| compound | space group | case | functional | remark | result |
|---|---|---|---|---|---|
| 15R-SiC | R3m, no. 160 | substitutional Mo on the Si site (site 5 of 5), x_Mo = 5% | GGA-PBEsol | doubtful: the cell isn't fully relaxed | total spin moment per cell 1.75 μB; largest local spin magnetic moment μ_spin 0.835 μB |
| Be1 Na1 P1 | P-6m2, no. 187 | (11-20) slab, 20.1 Å thick film | HSE | - | calculated Eg 1.2 eV |
| La1 O3 Y1 | C2/m, no. 12 | - | r²SCAN | - | cell volume per atom 15 A^3/atom |
| Al16 Ga2 Ir3 Rh15 | P1, no. 1 | mid pair | PET-OMat-S (machine-learned potential) | - | pair interaction energy (negative = attractive) -0.035 eV |
| ZnAlSbTe | R3m | - | PET-OMAD-S (machine-learned potential) | - | second-order elastic constant C44 24.12 GPa; ν_VRH 0.269; speed of sound (longitudinal, polycrystalline) 4.133 km/s; polycrystalline transverse sound velocity 2.324 km/s; ΘD (elastic) 251.8 K |
| C5 Ta2 Ti4 | C2/m, no. 12 | (110) slab, 4.4 Å thick film | GGA-PBEsol | - | DOS within ~0.2 eV of EF 0.612 states/eV per atom |
| Br2 O6 Sr1 | Cc, no. 9 | substitutional N on the O site (site 6 of 6), 1 out of 24 | r²SCAN | - | energy of substitution 4.4 eV |
| Ge8 S1 Se1 Sn4 Te10 | Cm, no. 8 | - | DFT-LDA | doubtful: it includes the strain energy of another functional's geometry | mixing enthalpy with respect to P3m1 Ge₄Sn₂SeTe₅ and P3m1 Ge₄Sn₂STe₅ 0.531 meV per atom |
| Fe2 Ga3 Mn1 | Cmmm, no. 65 | substitutional Zn on the Fe site, 1 out of 12 | PBEsol+DMFT | - | largest lasting magnetic moment of any d shell in the paramagnetic regime 2.871 μB; instantaneous d-shell moment (maximum over sites) 3.181 μB |
| In1 La3 Ru1 | R3c, no. 161 | substitutional Mg on the In site, 1 out of 6 | HSEsol | - | DOS within ~0.4 eV of EF 0.601 states/eV per atom |
| Mg3 S5 Se2 Zn4 | R3m, no. 160 | neutral interstitial Mg, 42-atom cell, μi = μi(pure element) | GGA-PBEsol | - | E_f 1.5 eV |
| C1 Si7 Sn2 | R3m, no. 160 | (11-20) slab, 5.8 Å thick film | HSE | - | vacuum work function 4.8 eV |
| Ge2 Se2 Sn1 Te1 | Cmc2₁, no. 36 | (110) slab, 5.7 Å thick film | HSEsol | doubtful: it includes the strain energy of another functional's geometry | specific surface energy 0.1 J m-2 |
| ordered Sc₀.₃₇₅In₀.₃₇₅Ga₀.₂₅N | P2/m, no. 10 | neutral vacant In site (site 2 of 2), supercell size: 32 atoms | N12-SX | - | calculated maximum gap around the Fermi energy 0.854 eV; calculated energy gap between occupied and unoccupied states 0.000 eV; largest local spin magnetic moment μ_spin 0.307 μB |
| B2 Ta2 W1 | - | thin film exposing the (100) face, thickness ≈ 12 Å, indices referred to the ordered cell, Mo substituted for the outermost Ta | HSE12s | - | DOS within ~0.2 eV of EF 0.356 states/eV per atom |
| MnIr5Sn6 | P-31m | middle pair | r²SCAN | - | DOS within ~0.4 eV of EF 0.445 states/eV per atom; spin polarisation near the Fermi level -6.00 %; total spin moment per cell 7.076 μB; largest local spin magnetic moment μ_spin 3.901 μB; pair interaction energy (negative = attractive) -0.250 eV |
| In2 O8 Sn1 Te1 | Cmmm, no. 65 | - | MACE-MPA-0 (machine-learned potential) | - | cell volume per atom 13 A^3/atom |
| Ni4 U1 Zn1 | F-43m, no. 216 | substitutional In on the Zn site, 1 out of 4 | PBEsol+SOC | - | DOS within ~0.4 eV of EF 1.297 states/eV per atom |
| ZrMoCN | P3 | - | AM05 | - | DOS within ~0.4 eV of EF 0.466 states/eV per atom |
| Cl6 Cs1 V1 | F-43m, no. 216 | (110) slab, 14.2 Å thick film | HISS | - | electron affinity 6.0 eV |
| Al2 Ga1 In3 Sb6 | P2, no. 3 | neutral vacant In site (site 2 of 2), 24-atom cell, μi = μi(pure element) | GGA-PBEsol | - | E_f 2.2 eV |
| Cd5 Hg1 S4 Te2 | P1, no. 1 | neutral Hg-on-Te antisite defect (next to 3 Cd and 1 Hg), supercell size: 24 atoms | HSE | - | calculated maximum gap around the Fermi energy 0.778 eV; calculated energy gap between occupied and unoccupied states 0.778 eV |
| BeZn2S3 | Imm2 | (010) surface, 5.5 Å film | DFT-LDA | doubtful: it includes the strain energy of another functional's geometry | specific surface energy 0.7 J m-2 |
| CsAlTe2 | C2 | Sb substituting for Te (4-fold site), 1 in 16 | HSE | doubtful: it includes the strain energy of another functional's geometry | energy of substitution 2.0 eV |